First-principles data

rVV10 predicts that the As_Te defect (site 2 of 3) in Bi₂Sb₂Se₃Te₃ [No. 160] (1 out of 12) has a substitution energy of 0.80 eV.